Within r²SCAN+rVV10//rev-vdW-DF2, the reaction CH4* → CH3* + H* on Si-terminated tetragonal WSi2(112) precovered with 4.8 CH3 per nm² (1.24 nm² cell) (remark: not checked against measurements) is found to have a reaction energy (each species adsorbed separately) of 0.69 eV.
Within B2GP-PLYP-D3(BJ)//ωB97X-D3(BJ), the gas-phase dissociative ionization e⁻ + Si(GeH3)(NMe2)3 → Si(GeH3)(NMe2)2 + NMe2⁺ (rearranged) + 2 e⁻ (remark: not checked against measurements) is found to have a thermochemical threshold energy at 0 K of 9.72 eV.